Simulation summary

Crystal; System; Method; Ground-state q_Bader(Ru) [e]; net Bader charge of the core-ionized ruthenium atom, core-hole charge included [e]
Ru(0001) surface with a 1/4 ML p(2×2) oxygen adlayer in hcp hollow sites; "surface Ru atom (bonded to O and 9 Ru, and to C of the adsorbate; 1.1 Å below the adsorbate-free surface's top heavy atom; one of 2 alike) beside intact adsorbed CH2, areal coverage of 0.99 per square nanometer"; r2SCAN on r2SCAN+rVV10 geometries; 0.34; 0.00